Formula; Space group; Functional; Free-carrier plasma energy without interband screening [eV]; ħω of the lowest plasmon [eV]; Plasmonic quality factor −ε1/ε2 at 633 nm; Solar absorptance αs (opaque) [%]; Visible light transmittance of a 10 nm film [%]; Hyperbolic window width [eV]
LaY2Pt2; P4/mbm; r²SCAN; 3.04; 11.55; 0.33; 40; 31; 0.00